r2SCAN predicts that Cs1 F13 Zr3 in #186 has a modulus of rigidity (G) of 21 GPa and a Young's modulus of 54 GPa. r2SCAN predicts that O6 Tb1 V1 Zr1 in #5 (remark: 4f levels left out) has a calculated energy gap of 2.9 eV. r2SCAN predicts that N4 Nb3 in #147 has a ρ of 6.99 g/cm³, an E_hull (compound itself excluded from the hull) of 50 meV per atom, a cohesion energy of 6.66 eV atom⁻¹ and a Fermi-level density of states of 0.28 per eV per atom. r2SCAN predicts that the (10-10) face of D019 TiCo3 in #194 has a surface energy σ of 2.3 J m⁻². r2SCAN gives B1 Mn1 Tc2 in #63 a bulk modulus K of 231 GPa. r2SCAN+U predicts that Cu1 O3 Y1 in #62 has a calculated direct gap Eg^dir of 0.59 eV. PBEsol+DMFT at 600 K with a fixed double counting, paramagnetic predicts that Si1 V1 Y1 in #62 (double counting: fixed, bands: pbesol, kelvin: 600) has a PM-state E_gap (DMFT) of 0.0 eV, a mass enhancement m*/m from DFT+DMFT of 2.57, a γ_DMFT per f.u. of 23.2 mJ/(mol K²), a largest long-lived local moment along one axis in paramagnetic DMFT of 1.43 Bohr magnetons and a largest DMFT instantaneous on-site magnetic moment (z component) of 2.35 Bohr magnetons. r2SCAN+rVV10 gives As1 Cu1 F5 in #9 a ρ of 4.21 g/cm³, an E_hull (compound itself excluded from the hull) of 74 meV per atom and a cohesion energy of 3.69 eV atom⁻¹.